## In₂S₃ (monolayer, structure type α-In₂Se₃), at -4% biaxial strain, in a form with sixfold metals and the middle anion moved along a lattice vector, on the polar form's lattice
r2SCAN+rVV10 results
remark: not checked against measurements
energy relative to the polar form: -144.47 meV per 5-atom cell

## Ga₂Se₃ (monolayer, structure type α-In₂Se₃), at -1% biaxial strain, in a form with sixfold metals and the middle anion centred (AbCaB), on the polar form's lattice
HSE06 on r2SCAN+rVV10 geometries results
remark: not checked against measurements
energy relative to the polar form: 468.04 meV per 5-atom cell

## Ga₂S₃ (monolayer, structure type α-In₂Se₃), at -2% biaxial strain, in a form with sixfold metals and the middle anion moved along a lattice vector, on the polar form's lattice
r2SCAN+rVV10 results
remark: not checked against measurements
energy relative to the polar form: 124.59 meV per 5-atom cell

## α-In₂Se₃ monolayer, in a form with sixfold metals and the middle anion moved along a lattice vector, on its own relaxed lattice
r2SCAN results
remark: not checked against measurements
energy relative to the polar form: 29.11 meV per 5-atom cell